First-principles data

Ge2SiC (space group R3m, No. 160), Ga_Si, 1 in every 7 substituted
functional: r²SCAN
DOS near E_F (about ±0.4 eV): 0.135 states/eV per atom